DFT results

| Formula | Space group | Theory | Remark | E_mix (ref. CsGeI₃ and KGeI₃, both R3m) [meV per atom] |
|---|---|---|---|---|
| CsKGe2I6 | R3m | WC | doubtful: the cell and its end members may not have kept one structure | 0.097 |